First-principles data

crystal & space group & system & theory & modulus of rigidity (G) [GPa] & Young's modulus [GPa] & experiment \\
\hline
hcp In & - & nonmagnetic calculation & PBE & 4 & 12 & In (A6, I4/mmm): shear modulus = 3.68 GPa; In (body-centred tetragonal, I4/mmm): Young's modulus = 10.6 GPa (293 K) \\
Ir2CuBe3 & P-3m1 & no spin & r2SCAN & 115 & 296 & - \\
TlAgHgTe$_{2}$ & Pnma & nonmagnetic calculation & r2SCAN+rVV10 & 4.9 & 14 & - \\
W$_{5}$Ge$_{3}$ & I4/mcm & - & r2SCAN & 97 & 257 & - \\
BaPdIn$_{2}$ & Cmcm & - & r2SCAN & 22 & 56 & - \\
VCrGeC & P63mc & - & r2SCAN & 97 & 243 & - \\
LuAsS & Pnma & - & r2SCAN & 63 & 153 & - \\
CsYZnSe$_{3}$ & Cmcm & - & r2SCAN & 17 & 41 & - \\
SmCuP$_{2}$ & I4/mmm & - & PBE & 65 & 161 & - \\
LiNiCuAl & F-43m & - & r2SCAN & 50 & 131 & - \\
MgCu2-type YNi$_{2}$ & - & - & PBE & 47 & 125 & - \\
YNiSi3 & Cmmm & - & r2SCAN & 94 & 227 & - \\
PbMg$_{2}$Se$_{3}$ & P-3m1 & - & r2SCAN+rVV10 & 36.7 & 92.1 & - \\
CmHfTa$_{3}$C$_{5}$ & R3m & - & r2SCAN & 194.4 & 467 & - \\
KGd2CuS4 & Cmcm & - & r2SCAN & 33 & 82 & - \\
CoAl(BO3)2 & R-3 & - & r2SCAN+U & 156 & 383 & - \\